DFT results

formula	space group	case	method	remark	result
amorphous SiO2 with 4.1 Si-CH3 per nm²	-	recoil ejection of Si from the surface, kick along the outward normal to the Si atom, which has 4 Si-O bonds to the surface and lies 5.60 Å below the highest atom, 1.45 nm² cell at 0 K, one trajectory after a recoil of 28.22 eV	r²SCAN molecular dynamics	a learned potential made the glass	force pulling the Si back (at 38.49 fs) 3.39 eV/Å; force pulling the Si back (at 47.49 fs) 2.30 eV/Å; force pulling the Si back (at 57.99 fs) 1.56 eV/Å; force pulling the Si back (at 71.49 fs) 0.55 eV/Å; force pulling the Si back (at 86.49 fs) 0.50 eV/Å; force pulling the Si back (at 101.49 fs) 0.29 eV/Å
LaAlO3 in non-crystalline form	-	one Ne atom, at one cell's lowest site, centred 2.54 Å from the nearest atom of the undisturbed glass, closest contact Ne to O 2.65 Å, at rest	r²SCAN+rVV10	a learned potential made the glass	Bader charge of Ne -0.05 e; largest displacement of an atom of the glass 0.13 Å; strain energy of the glass 0.04 eV
wurtzite GaN	P63mc	Fe on Ga's site next to interstitial Li, charge 0, spin 2, about Cs symmetry, nucleus: Ga with 4 N at 1.92 to 2.00 Å and 1 Li at 2.36 Å, 3.39 Å from the atom with the most spin, mean of 2 alike	DFT-HSE06	the isotropic part lacks core polarization	isotropic ⁶⁹Ga hyperfine coupling a 5.45 MHz; axial ⁶⁹Ga hyperfine coupling b (A∥ = a + 2b) 0.55 MHz
surface reaction H2O2_ads → OOH_ads + H_ads on Ir(111) with 2.9 × 10¹⁴ cm⁻² of preadsorbed CH2CHCH2	-	1.03 nm² cell	optB88-vdW//rev-vdW-DF2	the same calculation in rev-vdW-DF2 missed its lab check on clean surfaces' barriers; it binds differently on the clean surface	energy of the transition state less that on the clean surface, both relative to the gas 0.03 eV
Si2Cl6 adsorbed on bare wurtzite ZnO(10-10)	-	coverage 0.75 per nm², intact	r²SCAN+rVV10	at best metastable, as a reacted form is lower in r2SCAN+rVV10	deformation energy of the surface 1.44 eV; deformation energy of the adsorbate 3.47 eV; interaction energy of the deformed adsorbate and surface -7.16 eV; nonlocal dispersion term of the adsorption energy -0.71 eV
bare Ta(110) surface	-	surface Ta atom (bonded to H and 10 Ta, and to C and Pt of the adsorbate; 0.2 Å above the adsorbate-free surface's top heavy atom) beside reacted Pt(MeCp)Me3 (split into C8H13Pt (on Ta) and CH3 (on Ta)), coverage 0.81 per nm²	r²SCAN+rVV10	other products may be lower	bond length Ta-H 2.29 Å; shortest bond length Ta-Ta 2.84 Å; longest bond length Ta-Ta 3.38 Å; bond length Ta-C (to the adsorbate) 2.49 Å; bond length Ta-Pt (to the adsorbate) 2.85 Å
Ge on Ta's site in amorphous Ir45Ta55	-	mean over sites	DFT-r2SCAN	a learned potential made the glass	Bader charge of Ge -0.39 e; Bader volume of Ge 14.9 Å³; magnetic moment of Ge 0 μB; distance from Ge to its nearest atom 2.58 Å
HfB2	P6/mmm	AlB2-type structure	DFT-r2SCAN	-	Bader charge of B (on the site beside 3 B) -0.82 e; Bader charge of Hf (on the site beside 12 B) 1.63 e
NbAl3	I4/mmm, #139	bismuth at the aluminum position, the lowest of the inequivalent sites	DFT-r2SCAN	not checked against measurements	solution energy (against bulk Bi and bulk Al) 2.51 eV
aqueous ScF2(H2O)-NHSc(OH)2(H2O) + H3PO4 reaction (Sc–N cleavage, ScN cluster model)	-	3 further explicit waters, etchant at 1 mol/L, an alternative to the lowest path found, a path on which the metal first binds the new group	LC-ωPBE-D3(BJ)/SMD//B3LYP-D4	this method missed its lab check; the metal has fewer neighbors than in many solids, so may react far more easily than its film; the metal may hold too few waters; ωB97M-V's barriers on metals are below measured ones; forms with a further bridge, which can be much lower, were left out	Gibbs energy barrier at 25 °C (largest rise from the reactants or any minimum reached first) 62.9 kJ/mol
IrO2	P42/mnm, #136	interstitial molybdenum diffusion	PBEsol on r²SCAN geometries	not checked against measurements	migration barrier (along [001]) 0.53 eV; migration barrier (in all three dimensions) 1.16 eV; solution energy at the highest saddle (against bulk Mo) 3.12 eV
Mn substituting for Al at the coincidence interface of NiAl(110) with N-terminated wurtzite AlN(000-1)	-	one solute atom per 0.93 nm², matched at 8:11 surface cells, rotated by 12.4°, AlN strained by 3.7% and -2.7%	DFT-r2SCAN	not checked against measurements; an idealized interface, with no sites tried inside the AlN; the conductor would break within itself first; includes a transfer of charge that parted faces wouldn't have	free-surface segregation energy from a substitutional site in bulk NiAl (negative if bound) (solute on the AlN fracture surface) -0.83 eV